[LDA] W2MoN3 (R32): volume = 9.9 Å3/atom
[r2SCAN+rVV10+SOC] LuInSe2 (R3m): volume = 26.9 Å3/atom